bare Cu(111), tetraisopropoxohafnium adsorbed on a full inhibitor layer of acetic acid (bound by AcOH → C2H3O2* + ½ H2; 6.7 per nm²), less one molecule per cell,, 1.48 nm² cell, gas at 10 Pa / transition-state theory on rev-vdW-DF2//r2SCAN+rVV10 (remark: not checked against measurements; with estimated vibrations) / log10 θ_mol,eq (fractional, non-reactive) at 250 °C: -10.0
bare W(110) surface, MoCl5 adsorbed on a full inhibitor layer of (3-aminopropyl)triethoxysilane (bound by APTES → SiC7H18NO2* + C2H5O*; 1.3 per nm²), surface cell area 1.48 nm², p = 10 Pa / transition-state theory on optB88-vdW//r2SCAN+rVV10 (remark: not checked against measurements; the adsorbed precursor is ionized, so this holds only at about one per cell; the reference layer relaxed to a lower form; with estimated vibrations) / log10 θ_mol,eq (fractional, non-reactive) at 400 °C: 0.0
bare TiN(100), MoO2Cl2 adsorbed on a full inhibitor layer of methanesulfonic acid (bound by MeSO3H → CH3SO3* + ½ H2; 5.6 per nm²), less one molecule per cell,, 1.78 nm² cell, gas at 10 Pa / transition-state theory on rev-vdW-DF2//r2SCAN+rVV10 (remark: not checked against measurements; its electronic state is in doubt; with estimated vibrations) / log10 θ_mol,eq (fractional, non-reactive) at 400 °C: -6.6
bare Ru(0001) surface, RuO4 adsorbed on a full inhibitor layer of (dimethylamino)dimethyl(octyl)silane (bound by SiMe2(nOct)(NMe2) → SiC12H28N* + ½ H2; 1.9 per nm²), surface cell area 1.57 nm², p = 10 Pa / transition-state theory on rev-vdW-DF2//r2SCAN+rVV10 (remark: not checked against measurements; the adsorbed precursor is ionized, so this holds only at about one per cell; the inhibitors move aside, over an unknown barrier; with estimated vibrations) / log10 θ_mol,eq (fractional, non-reactive) at 250 °C: -3.4
a-HfO2 (F coverage: 6.7 nm⁻²), tricarbonyl(trimethylenemethane)ruthenium adsorbed on a full inhibitor layer of aniline (bound by aniline → aniline*; 3.3 per nm²), less one molecule per cell,, surface cell area 1.19 nm², p = 10 Pa / transition-state theory on r2SCAN+rVV10 (remark: not checked against measurements; one patch of a glass that a learned potential made; the slab has a lower form; with estimated vibrations) / log10 θ_mol,eq (fractional, non-reactive) at 250 °C: -7.3
amorphous MoO3 with 4.1 OH per nm² (a model of molybdenum's native oxide), MoCl5 adsorbed on a full inhibitor layer of butylphosphonic acid (bound by BuPO3H2 + OH* → PC4H10O3* + H2O; 3.4 per nm²), less one molecule per cell,, 1.46 nm² cell, gas at 10 Pa / transition-state theory on rev-vdW-DF2//r2SCAN+rVV10 (remark: not checked against measurements; one patch of a glass that a learned potential made; the reference layer relaxed to a lower form; with estimated vibrations) / log10 θ_mol,eq (fractional, non-reactive) at 400 °C: -7.3
a-SiO2 in the dried state (surface concentration of free OH: 1.4/nm²) with Si sites that are strained and exposed, HfCl4 adsorbed on a full inhibitor layer of (dimethylamino)trimethylsilane (bound by SiMe3(NMe2) → SiC3H9* + C2H6N*; 0.7 per nm²), surface cell area 1.45 nm², p = 10 Pa / transition-state theory on ωB97M-V//r2SCAN+rVV10 (remark: not checked against measurements; one patch of a glass that a learned potential made; the slab has a lower form; with estimated vibrations) / log10 θ_mol,eq (fractional, non-reactive) at 250 °C: -4.4
amorphous Al2O3 with 7.2×10¹⁴ OH/cm², MoO2Cl2 adsorbed on a full inhibitor layer of (dimethylamino)dimethyl(octyl)silane (bound by SiMe2(nOct)(NMe2) + H* → SiC10H23* + C2H7N; 2.7 per nm²), surface cell area 1.11 nm², p = 10 Pa / transition-state theory on ωB97M-V//r2SCAN+rVV10 (remark: not checked against measurements; one patch of a glass that a learned potential made; the slab has a lower form; with estimated vibrations) / log10 θ_mol,eq (fractional, non-reactive) at 400 °C: -8.5
β-phase Si3N4 (0001) facet with areal densities [Cl] = 6.0 nm⁻² and [NH] = 6.0 nm⁻², MoCl5 adsorbed, surface cell area 1.50 nm², p = 10 Pa / transition-state theory on optB88-vdW//r2SCAN+rVV10 (remark: not checked against measurements) / log10 θ_mol,eq (fractional, non-reactive) at 250 °C: -8.7